Simulation summary

| formula | space group | functional | remark | result | experimental value |
|---|---|---|---|---|---|
| matlockite-type BaFCl | P4/nmm | PBE | - | B0 41 GPa | bulk modulus 62 GPa |
| Hf4TlSn2 | Cmmm | SCAN | doubtful: it includes the strain energy of another functional's geometry | excess enthalpy over a mechanical mixture of P6/mmm Hf4Tl3 and P6/mmm Hf4Sn3 -7.378 meV atom⁻¹ | - |